formula & space group & theory & remark & energy of mixing from TiO2 and WO2 in the P21/c structure [meV/atom] \\
\hline
Ti$_3$W$_5$O$_{16}$ (titanium tungsten oxide) & P1 & TM & doubtful: it includes the strain energy of another functional's geometry & 2.475 \\